First-principles data

zinc-blende SiC, point defect Mg_C, q = +4, Mg displaced from the lattice site on relaxation, similar to a vacancy–interstitial complex, without phonon–carrier scattering
functional: r2SCAN + T-matrix and Boltzmann transport
remark: this method missed its lab check on dopants that give free carriers; the defect's scattering is probably a little low; may not be converged in the phonon mesh
κ_L at 300 K with 1 × 10¹⁷ defects/cm³: 501 W/mK
lattice thermal conductivity κ_L (300 K, 1e18 defects/cm³): 472 W/mK
300 K lattice thermal conductivity at a defect density of 1E19 cm-3: 362 W/mK
lattice thermal conductivity (LTC) with 1 × 10^20 defects/cm^3 at T = 300 K: 184 W/mK

the reaction chd* → cyclo[CH2CHCHCHCHCH]* + H* on Ru(0001) precovered with 9.8 O per nm², 1.02 nm² cell, chd: 1,3-cyclohexadiene
functional: RPBE//rev-vdW-DF2
transition-state energy relative to that on the clean surface, both referenced to the gas phase: 1.76 eV